First-principles data

At the TASK level, a Ga vacancy with added 3 H near the interface of amorphous SiO2 on amorphous InGaZnO4 (model 2) (at a depth of 2.4 Å in amorphous InGaZnO4 from interface 1) (remark: one site in one model; the glass itself may hold the carrier; includes a wider rearrangement of the stack; an unsure charge correction; the same calculation in HSE06 missed its lab check) shows an Et − Ev (+4/0), a-InGaZnO4 of 0.14 eV.
According to TASK, an O vacancy near the interface of amorphous Al2O3 on amorphous InGaZnO4 (2.0 Å into the amorphous Al2O3 from interface 1, at a site bonded to 2 Al + 1 In) (remark: one site in one model; a lower structure may be missing; the same calculation in HSE06 missed its lab check) has an Et − Ev (+2/0), a-InGaZnO4 of 2.13 eV.